Simulation summary

Task: estimate the r2SCAN+rVV10 result for C2H6Ag2N12 (#15).
Answer: stiffness matrix element C44 8.2 GPa, stiffness matrix element C55 7.6 GPa, stiffness matrix element C66 6.5 GPa, stiffness matrix element C15 -0.2 GPa, stiffness matrix element C25 -0.1 GPa and stiffness matrix element C35 1.2 GPa

Task: estimate the r²SCAN result for CaAg2ZnF8 (P-1).
Answer: stiffness matrix element C45 7.3 GPa, stiffness matrix element C46 -4.5 GPa and stiffness matrix element C56 -6.6 GPa

Q: What does r²SCAN give for IrTa(PO4)3 (#1)?
A: The stiffness matrix element C44 is 56.1 GPa, the stiffness matrix element C55 is 59.8 GPa, the stiffness matrix element C66 is 51.8 GPa, the stiffness matrix element C14 is -3.2 GPa, the stiffness matrix element C15 is -3.0 GPa and the stiffness matrix element C16 is 3.8 GPa.

Task: estimate the r²SCAN result for Ba6In2O (#225).
Answer: stiffness matrix element C11 33.0 GPa, stiffness matrix element C12 15.6 GPa and stiffness matrix element C44 12.9 GPa

Task: estimate the r2SCAN+U result for Fe3Cr2Si3O12 (#9).
Answer: stiffness matrix element C44 92.9 GPa, stiffness matrix element C55 68.4 GPa, stiffness matrix element C66 69.1 GPa, stiffness matrix element C15 1.2 GPa, stiffness matrix element C25 0.7 GPa and stiffness matrix element C35 1.5 GPa

Q: What does r²SCAN give for Ag4In5Ga2 (#2)?
A: The stiffness matrix element C45 is -1.2 GPa, the stiffness matrix element C46 is -0.4 GPa and the stiffness matrix element C56 is -1.9 GPa.

Q: What does r2SCAN+rVV10 give for Nb7Se12 (#12)?
A: The stiffness matrix element C11 is 159 GPa, the stiffness matrix element C12 is 40.8 GPa, the stiffness matrix element C13 is 20.5 GPa, the stiffness matrix element C22 is 160 GPa, the stiffness matrix element C23 is 20.6 GPa and the stiffness matrix element C33 is 79.4 GPa.

Q: What does r2SCAN+U give for Cu3Mn(SeO3)4 (#2)?
A: The stiffness matrix element C11 is 107 GPa, the stiffness matrix element C12 is 22.2 GPa, the stiffness matrix element C13 is 57.1 GPa, the stiffness matrix element C22 is 113 GPa, the stiffness matrix element C23 is 44.5 GPa and the stiffness matrix element C33 is 133 GPa.

Q: What does r²SCAN give for KPN2 (#122)?
A: The stiffness matrix element C11 is 305 GPa, the stiffness matrix element C12 is 54.6 GPa, the stiffness matrix element C13 is 110 GPa, the stiffness matrix element C33 is 207 GPa, the stiffness matrix element C44 is 49.4 GPa and the stiffness matrix element C66 is 72.6 GPa.

Q: What does r2SCAN+rVV10 give for C12H14Br2I4N2Pb (#14)?
A: The stiffness matrix element C44 is 5.6 GPa, the stiffness matrix element C55 is 8.6 GPa, the stiffness matrix element C66 is 2.6 GPa, the stiffness matrix element C15 is 3.8 GPa, the stiffness matrix element C25 is -1.4 GPa and the stiffness matrix element C35 is -2.0 GPa.

Q: What does r²SCAN give for Ta7Fe3B8 (P6/mmm)?
A: The stiffness matrix element C11 is 505 GPa, the stiffness matrix element C12 is 136 GPa, the stiffness matrix element C13 is 188 GPa, the stiffness matrix element C33 is 498 GPa and the stiffness matrix element C44 is 256 GPa.

Task: estimate the r2SCAN+U+rVV10 result for NiMn2O6 (#12).
Answer: stiffness matrix element C11 373 GPa, stiffness matrix element C12 74.6 GPa, stiffness matrix element C13 21.9 GPa, stiffness matrix element C22 373 GPa, stiffness matrix element C23 21.7 GPa and stiffness matrix element C33 47.5 GPa

Task: estimate the r2SCAN+rVV10 result for KSb2 (#12).
Answer: stiffness matrix element C11 31.1 GPa, stiffness matrix element C12 19.4 GPa, stiffness matrix element C13 9.1 GPa, stiffness matrix element C22 65.1 GPa, stiffness matrix element C23 6.2 GPa and stiffness matrix element C33 40.0 GPa

Task: estimate the r2SCAN+U result for MgMnGe2O6 (#15).
Answer: stiffness matrix element C11 211 GPa, stiffness matrix element C12 80.4 GPa, stiffness matrix element C13 78.5 GPa, stiffness matrix element C22 183 GPa, stiffness matrix element C23 93.4 GPa and stiffness matrix element C33 250 GPa

Task: estimate the r2SCAN+rVV10 result for La6AsSe2S3 (#12).
Answer: stiffness matrix element C46 -13.7 GPa

Q: What does r²SCAN give for Ni6AsTe2 (#107)?
A: The stiffness matrix element C11 is 171 GPa, the stiffness matrix element C12 is 45.0 GPa, the stiffness matrix element C13 is 117 GPa, the stiffness matrix element C33 is 164 GPa, the stiffness matrix element C44 is 63.6 GPa and the stiffness matrix element C66 is 21.8 GPa.